First-principles data

According to DFT-r2SCAN, Ti$_3$Mo$_2$Pt (space group Cmmm) has a reflectance at 450 nm of 54 %, a reflectance at 550 nm of 57 %, a reflectance at 633 nm of 61 % and a reflectance at 650 nm of 61 %.

According to r2SCAN shifted to the HSE06 gap, Li$_3$Sc$_3$HfSe$_8$ (space group R$\bar{3}$m) has an ordinary refractive index at 589 nm of 3.18 and a RI at 589 nm (along c) of 2.72.